{"compound": "α-SiO2 (cristobalite) (101) functionalized with 4.9 NH2 groups per nm²", "system": "etch step (*O)3Si(NH2) + HF(g) → (*O)3SiF + NH3(g) (HF replacing NH2, with a neighbouring group of the surface as the proton's relay), 1.63 nm² slab model", "method": "transition-state theory on HSE06-D3(BJ)//r2SCAN+rVV10", "remark": "r2SCAN+rVV10 missed its lab check on barriers; the surface is metastable, as it has a lower form", "log10 of the forward rate per vacant site (s⁻¹) from the gas at a reactant partial pressure of 1 Torr and 250 °C": -5.7, "log10 of the forward rate per vacant site (s⁻¹) from the gas at a reactant partial pressure of 1 Torr and 600 °C": -3.0, "log₁₀ of the surface reaction rate constant k (s⁻¹) from the adsorbed state at 25 °C": -10.8, "log₁₀ of the surface reaction rate constant k (s⁻¹) from the adsorbed state at 250 °C": -1.2, "log₁₀ of the surface reaction rate constant k (s⁻¹) from the adsorbed state at 600 °C": 3.8}